| crystal | space group | system | method | remark | result |
|---|---|---|---|---|---|
| Fe2AsI | P4mm, No. 99 | 2D slab, 4-layer-thick film | PBE+rVV10L | - | magnetic moment 1.18 μB per atom |
| TiTaNbMo3 | Cmm2, No. 35 | - | DFT-LDA | - | calculated band gap 0.00 eV |
| PbCd5Se5Te | Cm, No. 8 | - | SCAN | doubtful: it includes the strain energy of another functional's geometry | E_form -0.58 eV/atom |
| W2MoS5Se | Cm, No. 8 | 2D slab, 2-layer-thick film | DFT-LDA | doubtful | electron affinity χ 4.56 eV |
| TiSi2 | - | (001) film, about 7 Å thick, with Sn for the outermost Si | GGA-PBEsol | - | mean NN distance 2.572 Å; vertical distance between the top and bottom atoms 6.407 Å; substituent–host nearest-neighbor distance in the film 2.759 Å |
| Mo2Au | P-3m1, No. 164 | - | EAM (force field) | - | θD from elastic constants 322.2 K |
| InGa2As3 | Cmc21, No. 36 | - | PBE+D3(BJ) | - | calculated band gap 0.00 eV |
| SnGeSi | C2/m | (001) surface, 10.6 Å film, hydrogen-capped | GGA-PBEsol | - | E_vac − E_VBM 4.65 eV |
| AuCo2NiSn4 | P2/m | - | PET-OMat-S (machine-learned potential) | - | E_form -0.12 eV/atom |
| AuSn4 | - | (001) thin film, thickness of about 10 Å, with substitution of the outermost Sn by Bi | optB88-vdW | doubtful | electronic DOS in a window of about ±0.2 eV centered on the Fermi energy 0.380 states/eV per atom |
| TiP2S6 | Fdd2 | - | rSCAN | - | calculated max. energy gap near EF 1.669 eV; calculated energy separation between the highest filled and lowest empty states 1.669 eV |
| dinickel germanide(10-10) | P63/mmc, No. 194 | 6.9 Å slab | DFT-LDA | - | electronic DOS in a window of about ±0.2 eV centered on the Fermi energy 0.712 states/eV per atom |